Computed values

r²SCAN+rVV10 run on methylated amorphous SiO2 (a model of SiOCH), with 2.8 Si-CH3 and 1.4 OH per nm², reaction GeH4 → GeH3* + H* (with the H going to the surface's O, opening one of the surface's Si-O bonds), 1.45 nm² cell (remark: one patch of a glass that a learned potential made; the slab may have a lower form) finished: H–O separation at the saddle point for the bond that forms = 1.01 Å, Ge–Si separation at the saddle point for the bond that forms = 2.83 Å, Ge–H separation at the saddle point for the bond that breaks = 2.17 Å, O–Si separation at the saddle point for the bond that breaks = 1.92 Å, lower bound on the magnitude of the imaginary vibrational frequency at the transition state = 230 cm-1